{"formula": "Pd6Cu5Ge", "case": "(010) slab, about 13 Å thick, orientation given in the ordered crystal's axes, with platinum in place of the outermost copper", "xc": "HSE06 hybrid DFT", "near-Fermi-level density of states (DOS, window half-width ≈ 0.2 eV) [states/eV per atom]": 0.334}
{"formula": "ordered Sb2AsTe0.5S1.5", "sg": "Cm", "xc": "rev-vdW-DF2", "near-Fermi-level density of states (DOS, window half-width ≈ 0.4 eV) [states/eV per atom]": 0.075}
{"formula": "Y3PtPd2Sn3", "sg": "P31m", "case": "neutral antisite Pt on the Pd sublattice, cell size N_atoms = 27", "xc": "WC", "near-Fermi-level density of states (DOS, window half-width ≈ 0.4 eV) [states/eV per atom]": 0.390}
{"formula": "Ba6PtNi", "sg": "P-31c", "case": "(10-10) face, film 13.2 angstroms in thickness", "xc": "BEEF-vdW", "near-Fermi-level density of states (DOS, window half-width ≈ 0.2 eV) [states/eV per atom]": 0.889}
{"formula": "CdHgSSe", "sg": "Pmn21", "case": "(100) surface, 10.6 Å film", "xc": "TPSS", "VBM depth below vacuum [eV]": 5.66}
{"formula": "BaGa2Al4", "case": "(110) slab, ≈9-Å-thick layer, indices in the ordered crystal's lattice basis", "xc": "optB88-vdW", "remark": "doubtful", "near-Fermi-level density of states (DOS, window half-width ≈ 0.2 eV) [states/eV per atom]": 0.367}
{"formula": "CrPd2Au", "sg": "P4/mmm", "case": "substitutional W impurity at the Cr site, 1 out of 8", "xc": "GGA-PBEsol", "substitution energy [eV]": 0.23}
{"formula": "Pd2AuCu2", "case": "(001) slab, t_film ≈ 9 Å, surface ∥ parent {110}_tet, Zn replacing the outermost Pd", "xc": "GGA-PBEsol", "near-Fermi-level density of states (DOS, window half-width ≈ 0.2 eV) [states/eV per atom]": 0.408}
{"formula": "CsMgBi", "sg": "P4/nmm", "case": "(100) face, film 10.0 angstroms in thickness", "xc": "r2SCAN meta-GGA", "computed energy band gap [eV]": 0.89}
{"formula": "Ag12InAu3", "sg": "Im-3m", "xc": "GGA-PBEsol", "volume [Å³/atom]": 16.9}
{"formula": "Cr2Ag2SbS6", "sg": "C2/m", "xc": "GGA-PBEsol", "bulk modulus B [GPa]": 56}
{"formula": "Al2O3", "sg": "Cmc21", "case": "(100) face, film 19.4 angstroms in thickness", "xc": "optB88-vdW", "remark": "doubtful: it includes the strain energy of another functional's geometry", "surface formation energy [J/m2]": 2.26, "experimental value": "Al2O3 (phase not stated): mean surface energy 0.905 J/m² (face)"}
{"formula": "D022 VPt3", "case": "substitutional Cu impurity at the Pt site (site 2 of 2), 1 out of 24", "xc": "r2SCAN+rVV10", "remark": "doubtful: it includes the strain energy of another functional's geometry", "substitution energy [eV]": 0.42}
{"formula": "TiPdAu2", "sg": "Pmmn", "xc": "r2SCAN meta-GGA", "lattice constant a [Å]": 4.734, "unit-cell edge length b [Å]": 5.489, "lattice constant c [Å]": 4.974, "density [g/cm^3]": 14.09, "mean NN distance [Å]": 2.739, "minimum nearest-neighbour distance [Å]": 2.733}
{"formula": "Nb2Ti3C5", "sg": "C2/m", "xc": "PET-OMAD-S (machine-learned potential)", "volume [Å³/atom]": 10.4}
{"formula": "MgCu2In", "sg": "Fm-3m", "case": "(110) surface, 6.6 Å film", "xc": "HSE06 hybrid DFT", "remark": "doubtful", "near-Fermi-level density of states (DOS, window half-width ≈ 0.2 eV) [states/eV per atom]": 0.350}